crystal	symmetry	system	method	result
Cs2Al2P2S	C2/m	+1% biaxial strain in the (001) plane	HSE06	longest Cs–neighbour distance in the first coordination sphere 3.379 angstrom; strain perpendicular to the (001) plane -0.659 %
Cs2Cu2Cl2IBr	Amm2	+4.5% uniaxial strain along [001]	HSE06	longest Cs–neighbour distance in the first coordination sphere 3.519 angstrom; avg. transverse strain ε_T -1.383 %
Cs2PtCl2Br2	Pmm2	-1% biaxial strain in the (001) plane	r2SCAN	longest Cs–neighbour distance in the first coordination sphere 3.698 angstrom; strain perpendicular to the (001) plane 0.724 %
Cs5H3F2	C2/m	-1.2% biaxial strain in the (001) plane	r2SCAN	longest Cs–neighbour distance in the first coordination sphere 3.174 angstrom; strain perpendicular to the (001) plane 0.854 %
γ-CsPbI3	-	+1% biaxial strain in the (001) plane	HSE06	longest Cs–neighbour distance in the first coordination sphere 4.579 angstrom; strain perpendicular to the (001) plane -0.839 %
Cs3Au2I	Immm	-2% uniaxial strain along [001]	HSE06	longest Cs–neighbour distance in the first coordination sphere 3.859 angstrom; avg. transverse strain ε_T 0.654 %
Cs2Ga2BrCl5	P1	-	PBEsol	longest Cs–neighbour distance in the first coordination sphere 3.840 angstrom
Cs3RbAs4H4	P1	at 3 GPa	HSE06	longest Cs–neighbour distance in the first coordination sphere 3.092 angstrom; dilatation ΔV/V -19.52 %